When cesium mercury tin selenide (Cs2HgSnSe4) in I-42m, #121 is calculated with r2SCAN+rVV10, the net magnetic moment μ is 0.00 μB per atom.

We ran DFT-r2SCAN on Mg2MnC3N6 in C2/m, #12 and found that its net magnetic moment μ is 0.00 μB per atom.

When copper gallium silicide (Cu37Ga9Si6) in R3m, #160 is calculated with DFT-r2SCAN, the net magnetic moment μ is 0.00 μB per atom.

We ran DFT-r2SCAN on BiTlP2Se6 in P2_1, #4 and found that its net magnetic moment μ is 0.00 μB per atom.